| crystal | case | theory | remark | result |
|---|---|---|---|---|
| (2×1) Si0.5Ge0.5(100) with one hydrogen atom chemisorbed on each atom of the surface dimers | etch step H(g) → H (on the site's neighbour Ge), with the surface's Ge-Ge parted (the first reaction of H• near the Ge-Ge back bond of (*Ge)(*Si)(*SiH)GeH), near the site: one Ge that starts bonded to Si at 2.38, Ge at 2.44, Ge at 2.44 and Ge at 2.46 Å, 1.22 nm² cell | HSE06-D3(BJ)//r2SCAN+rVV10 | its k-points omit Γ, so the gap may be too wide; one random arrangement of the alloy | calculated HOMO–LUMO gap of the thin slab before the step, including surface states 2.07 eV; vacuum-aligned HOMO level of the starting slab -5.26 eV; slab conduction band minimum (CBM) including surface states, relative to vacuum, before reaction -3.19 eV; calculated energy gap Eg of the thin slab with its surface states after reaction, before product desorption 0.94 eV |
| hydroxylated α-Al2O3(0001), with 15.3 bridging OH per nm² | reaction O-H* + AlHMe2 → O-AlMe2* + H2 (first ligand exchange), 1.37 nm² cell | HSE06-D3(BJ)//r2SCAN+rVV10 | other bonds change too | calculated thin-slab band gap including surface states at the transition state 5.51 eV; calculated band gap of the thin slab after the reaction step (surface states included, any gas-phase product removed) 5.43 eV; highest occupied level of the slab relative to the vacuum level after the reaction and removal of any gaseous product -6.42 eV; energy of the slab's lowest unoccupied state relative to the vacuum level after reaction and removal of any gas-phase product -0.99 eV |
| slab of Ge(111) whose top-layer atoms are each capped with one H | etch step (*Ge)2GeF2 + HF(g) + H2O(g) → (*Ge)GeF3 + *GeH + H2O(g) (HF breaking the Ge-Ge back bond, with H2O as the proton's relay; once the site has reacted with 1 HF), simulation cell of 1.25 nm² | r2SCAN+rVV10 | its k-points omit Γ, so the gap may be too wide | calculated HOMO–LUMO gap of the thin slab before the step, including surface states 1.55 eV; calculated band gap of the thin slab at the transition state, including surface states 1.31 eV; calculated thin-slab band gap including surface states after the reaction step and removal of any gaseous product 1.48 eV |
| amorphous SiO2 with 4.1 F per nm² | etch step (*O)2SiF2 + HF(g) + NH3(g) → (*O)SiF3 + *OH + NH3(g) (HF breaking the Si-O back bond, with NH3 as the proton's relay; once the site has reacted with 1 HF), at the Si that starts bonded to F at 1.56, F at 1.57, O at 1.60 and O at 1.60 Å, whose 1.60 Å bond breaks, 1.45 nm² cell | r2SCAN+rVV10 | one edge is a state of the slab's back; one patch of a glass that a learned potential made; one site of one small amorphous model; the surface is metastable, as it has a lower form | calculated HOMO–LUMO gap of the thin slab before the step, including surface states 6.51 eV; calculated thin-slab band gap including surface states after the reaction step and removal of any gaseous product 6.56 eV |
| (2×1)-reconstructed Si(100) surface with each dimer atom capped by a single Cl | etch step Cl2(g) → Cl (on a further Si) + Cl (on a further Si and its neighbour Si), with the surface's Si-Si parted (the first reaction of Cl2 near the C-Si dimer bond of (*Si)2(*SiCl)CCl; C in place of the reacting Si atom), simulation cell of 1.18 nm² | HSE06-D3(BJ)//r2SCAN+rVV10 | its k-points omit Γ, so the gap may be too wide | calculated HOMO–LUMO gap of the thin slab before the step, including surface states 1.91 eV; vacuum-aligned HOMO level of the starting slab -6.53 eV; slab conduction band minimum (CBM) including surface states, relative to vacuum, before reaction -4.62 eV; calculated band gap of the thin slab at the transition state, including surface states 1.01 eV; calculated energy gap Eg of the thin slab with its surface states after reaction, before product desorption 1.80 eV |
| β-Si3N4(0001) with a mixed termination of 6.0 OH nm⁻² and 6.0 NH nm⁻² | etch step (*N)2Si(OH)2 + H2O(g) + H2O(g) → (*N)Si(OH)3 + *NH + H2O(g) (H2O breaking the Si-N back bond, with a second H2O as the proton's relay; once the site has reacted with 1 H2O; the site also has a dative bond to *NH2), simulation cell of 1.50 nm² | r2SCAN+rVV10 | one edge is a state of the slab's back; the saddle covers only part of the step; the surface is metastable, as it has a lower form | calculated band gap of the thin slab at the transition state, including surface states 4.62 eV |
| 1 ML H on diamond(111), i.e. one H atom per top-layer C atom | etch step (*C)2CH2 → the surface without it + CH2(g) (CH2 leaving; once the site has reacted with 1 H2), simulation cell of 0.88 nm² | HSE06-D3(BJ)//r2SCAN+rVV10 | its k-points omit Γ, so the gap may be too wide | calculated HOMO–LUMO gap of the thin slab before the step, including surface states 3.72 eV; vacuum-aligned HOMO level of the starting slab -4.38 eV; slab conduction band minimum (CBM) including surface states, relative to vacuum, before reaction -0.66 eV; calculated band gap of the thin slab at the transition state, including surface states 2.04 eV; calculated thin-slab band gap including surface states after the reaction step and removal of any gaseous product 2.74 eV; highest occupied energy level of the slab relative to vacuum after the reaction step and removal of any gaseous product -3.66 eV |
| pristine InAs(110) | etch step Br2(g) → Br (on 1 As) + Br (on 1 In) (Br2 breaking its Br-Br bond), simulation cell of 1.57 nm² | HSE06-D3(BJ)//r2SCAN+rVV10 | its k-points omit Γ, so the gap may be too wide; the saddle may be that of another motion | calculated band gap of the thin slab at the transition state, including surface states 1.33 eV |
| (001) surface of monoclinic HfO2, hydroxylated with 7.6 bridging OH per nm² | reaction O-H* + O-AlMe2* → (O)2AlMe* + CH4 (later ligand exchange; following O-H* + AlMe3 → O-AlMe2* + CH4; the grafted Al is bonded to two O and one OH of the surface), in-plane supercell area of 1.06 nm² | HSE06-D3(BJ)//r2SCAN+rVV10 | - | calculated HOMO–LUMO gap of the thin slab before reaction (including surface states) 4.78 eV; vacuum-referenced highest occupied level of the unreacted slab -6.77 eV; lowest unoccupied orbital energy of the unreacted slab on the vacuum scale -1.99 eV; calculated thin-slab band gap including surface states at the transition state 5.34 eV |
| H-covered AlN(0001) | reaction N2H4(g) + H* → N2H3* + H2(g) (exchange with a surface group; the molecule's H atom bonds to the surface group's H atom, and the rest of the molecule stays on the surface) at a surface Al atom, H on three top atoms in four, 1.00 nm² cell | HSE06-D3(BJ)//r2SCAN+rVV10 | its k-points omit Γ, so the gap may be too wide; other bonds change too | calculated band gap of the thin slab after the reaction step (surface states included, any gas-phase product removed) 5.06 eV; highest occupied level of the slab relative to the vacuum level after the reaction and removal of any gaseous product -7.48 eV; energy of the slab's lowest unoccupied state relative to the vacuum level after reaction and removal of any gas-phase product -2.42 eV |
| pristine GaAs(110) | etch step (*As)2(*AsCl)GaCl → the surface without it + GaCl(g) (GaCl leaving; once the site has reacted with 1 Cl2), simulation cell of 1.35 nm² | HSE06-D3(BJ)//r2SCAN+rVV10 | its k-points omit Γ, so the gap may be too wide | calculated HOMO–LUMO gap of the thin slab before the step, including surface states 2.06 eV; vacuum-aligned HOMO level of the starting slab -6.12 eV; slab conduction band minimum (CBM) including surface states, relative to vacuum, before reaction -4.07 eV; calculated thin-slab band gap including surface states after the reaction step and removal of any gaseous product 1.78 eV; highest occupied energy level of the slab relative to vacuum after the reaction step and removal of any gaseous product -5.83 eV; slab LUMO energy vs. vacuum after reaction, with any gas-phase product removed -4.05 eV |
| hydroxylated bixbyite In2O3(111), with 3.4 bridging OH per nm² | reaction O-H* + SiCl4 → O-SiCl3* + HCl (first ligand exchange), in-plane supercell area of 1.78 nm² | r2SCAN+rVV10 | - | calculated HOMO–LUMO gap of the thin slab before reaction (including surface states) 1.73 eV; calculated band gap of the thin slab after the reaction step (surface states included, any gas-phase product removed) 1.75 eV |